Simulation summary

## 2H-silicon carbide, point defect Sb_{Si}, 25% Sb doping, -0.75% biaxial strain in the (0001) plane
DFT (r2SCAN) results
total magnetic moment per cell: 1 μ_B
largest single-site spin moment (m_max): 0.358 μ_B

## tetragonal As1 K1 Na2 O4 in #121, point defect Sn_{As}, 1 out of 4
DFT-PBE results
total magnetic moment per cell: 1 μ_B
largest single-site spin moment (m_max): 0.164 μ_B

## beta-silicon nitride in #176, point defect V_{N}^× (site 1 of 2), 28-atom supercell
DFT-PBE results
remark: doubtful
total magnetic moment per cell: 0.499 μ_B
largest single-site spin moment (m_max): 0.067 μ_B

## MgZnO2 in R-3m, Li substituting for Mg, 1 in 7
DFT-PBEsol results
remark: doubtful: the moment doesn't fit the electron count, so bands are partly filled on this k-mesh
total magnetic moment per cell: 0.657 μ_B
largest single-site spin moment (m_max): 0.051 μ_B